DFT results

ordered GaP0.5As0.375Sb0.125 (P3m1), -1% uniaxial strain along [11-20]; r²SCAN; energy relative to the unstrained cell 0.962 meV/atom; uniaxial stress, positive in tension -1.295 GPa
CdAl2O4 (Imma), +1.5% biaxial strain in the (001) plane; GGA-PBEsol; hole mass (harmonic mean over directions) 1.091 m_e; energy relative to the unstrained cell 3.653 meV/atom; mean in-plane stress, positive in tension 3.604 GPa
MnAu6Cd (C2/m); PBEsol+DMFT; largest lasting moment of a d shell in the paramagnet 3.868 μB; largest instantaneous moment of a d shell 3.950 μB
Cr2Ru3Sn (P4/mmm); GGA-PBEsol; density of states within about 0.2 eV of the Fermi level 1.112 states/eV per atom; spin polarisation near the Fermi level 34.85 %; largest spin moment on one atom 1.387 μB; magnetocrystalline anisotropy (positive for an easy axis) 0.056 meV/atom; magnetocrystalline anisotropy per volume (positive for an easy axis) 0.642 MJ/m³; orbital moment of the most magnetic element 0.019 μB
MgSn3PbSe5 (Cm), +0.5% uniaxial strain along [001]; HSE; lattice constant a 13.98 Å; lattice constant b 4.199 Å; lattice constant c 10.47 Å; density 6.117 g/cm³; mean distance to the nearest neighbour 2.832 Å; shortest distance from Mg to its first shell of neighbours 2.742 Å
Co4AgRu5 (P4/mmm), -2% uniaxial strain along [100]; r²SCAN (remark: doubtful); largest spin moment on one atom 1.411 μB; energy relative to the unstrained cell 4.023 meV/atom; uniaxial stress, positive in tension -5.494 GPa
NiPbH6 (R-3m), +2.4% biaxial strain in the (10-10) plane, other dimensions held; revTPSS; computed band gap 2.6 eV
Sc2PtCu2 (I4/mmm), -2.4% uniaxial strain along [110]; PET-OMat-S (machine-learned potential); volume 16 Å³ per atom
Hf2CoIn (P4/mmm), spins alternating (001) planes; GGA-PBEsol; magnetic moment 0.0 μB per atom
BeCd5S2Te4 (P3m1); GGA-PBEsol; density 5.481 g/cm³; mean distance to the nearest neighbour 2.562 Å; lattice constant a 4.323 Å; lattice constant c 21.44 Å; mean distance from the Be site to its first shell of neighbours 2.076 Å
ScLuO3 (R-3c); GGA-PBEsol; computed band gap 2.9 eV
Li3Hg2In3Se8 (P-4); GGA-PBEsol; electron effective mass 0.12 electron masses